Task: estimate the GGA-PBE result for the (110) facet of FeMn (P4/mmm, #123) (3.4 Å thick) (remark: doubtful: it includes the strain energy of another functional's geometry).
Answer: surface formation energy 3.26 J m-2

Task: estimate the PBE0 result for CsRbAgSbI6 (P4mm) (remark: doubtful: it includes the strain energy of another functional's geometry).
Answer: mixing enthalpy with respect to P4/mmm Cs2AgSbI6 and P4/mmm Rb2AgSbI6 -0.523 meV per atom

Task: estimate the GGA-PBEsol result for the neutral point defect Vac_As in AsBiGaIn (R3m, #160) (28-site supercell).
Answer: average outward displacement of the defect's nearest neighbors -0.555 Å and largest host-atom relaxation distance 1.622 Å

Task: estimate the rev-vdW-DF2 result for the (110) facet of Ga2LiPd (Fm-3m, #225) (8.8 Å thick).
Answer: calculated E_gap 0.00 eV

Q: What does GGA-PBE give for HfSi4Ti (Amm2, #38)?
A: The V/N is 15.4 Å³ per atom.

Task: estimate the r²SCAN result for the (100) facet of B2MgO6Sr2 (C2/m, #12) (11.8 Å thick).
Answer: surface formation energy 1.06 J m-2

Task: estimate the r²SCAN result for Cs4Sn3PbBr12 (Im-3m).
Answer: electron effective mass 0.16 m0

Q: What does AM05 give for N2NbZr (P-6m2, #187)?
A: The electronic DOS in a window of about ±0.4 eV centered on the Fermi energy is 0.390 states/eV per atom.

Task: estimate the HSE06@PBE result for a (11-20) film of GaAlAs2 (about 8 Å thick ({110} on the underlying cubic axes), with Sb for the outermost As).
Answer: IP 4.85 eV

Q: What does r²SCAN give for Co7Rh3 (P3m1, #156)?
A: The formation energy per atom is 0.04 eV per atom.

Task: estimate the GGA-PBE result for a neutral C interstitial in TaC (P63mc) (36-atom cell, Ta-rich) (remark: doubtful: it includes the strain energy of another functional's geometry).
Answer: formation enthalpy 2.01 eV

Q: What does DFT-LDA give for the (111) facet of fcc Cu (4.1 Å thick) (remark: doubtful: it includes the strain energy of another functional's geometry)?
A: The surface formation energy is 1.81 J m-2.
In the lab, Cu (Fm-3m) shows a mean surface energy of 1.67 J/m² (solid-vapour, used for boundary data at 1065 C).

Task: estimate the PET-OMat-S (machine-learned potential) result for Co2Sb (P4/nmm, #129).
Answer: formation energy per atom 0.07 eV per atom

Task: estimate the GGA-PBE result for the neutral point defect Vac_Si in Co3GeSi2Ti3 (P31m, #157) (27-site supercell).
Answer: average outward displacement of the defect's nearest neighbors -0.110 Å and largest host-atom relaxation distance 0.216 Å

Q: What does GGA-PBE give for the (11-20) facet of GeSeSn4Te4 (R3m, #160) (6.6 Å thick)?
A: The IP is 4.63 eV.

Q: What does GGA-PBEsol give for the (11-20) facet of CSi3 (R3m, #160) (8.2 Å thick)?
A: The surface formation energy is 1.04 J m-2.

Task: estimate the r2SCAN+rVV10 result for a free-standing 2D crystal of S2Se2SnZr (Cm, #8) (2-layer slab).
Answer: electronic DOS in a window of about ±0.2 eV centered on the Fermi energy 0.100 states/eV per atom

Task: estimate the GGA-PBEsol result for AlPSbTl (P3m1, #156).
Answer: cell parameter a 4.300 Å, unit cell dimension c 7.029 Å, mass density 5.666 g/cm³, avg. NN distance rNN 2.506 Å and mean bond length at the Sb site for 4-fold coordination 2.703 Å

Q: What does GGA-PBEsol give for NbReSi (P31m, #157)?
A: The electronic DOS in a window of about ±0.4 eV centered on the Fermi energy is 0.582 states/eV per atom.

Q: What does GGA-PBE give for the point defect Al_Zn (site 2 of 2) in MgO4Zn3 (I-42m, #121) (1 out of 12)?
A: The cell parameter a is 4.623 Å, the unit cell dimension c is 9.213 Å, the average distance from the dopant site to its 4 nearest neighbors is 1.815 Å and the change in cell volume per atom is -0.172 %.

Q: What does GGA-PBEsol give for the neutral point defect Vac_In (4-fold site) in Ba2In2O5 (Ima2, #46) (36-site supercell) (remark: doubtful: the moment doesn't fit the electron count, so bands are partly filled on this k-mesh)?
A: The total spin magnetic moment of the cell is 2.667 Bohr magnetons and the max. atomic spin moment ms is 0.588 Bohr magnetons.

Task: estimate the GGA-PBE result for Hf5Te4 (I4/m, #87).
Answer: cell parameter a 10.76 Å, unit cell dimension c 3.781 Å, mass density 10.65 g/cm³, avg. NN distance rNN 2.940 Å and smallest interatomic separation 2.918 Å

Task: estimate the revPBE result for the (110) facet of AgInTi2 (P4mm, #99) (9.3 Å thick).
Answer: WF 3.68 eV

Q: What does GGA-PBEsol give for the (11-20) surface of InGa3As2Sb2 (P3m1) (8.6 Å film) (remark: doubtful: it includes the strain energy of another functional's geometry)?
A: The surface formation energy is 0.42 J m-2.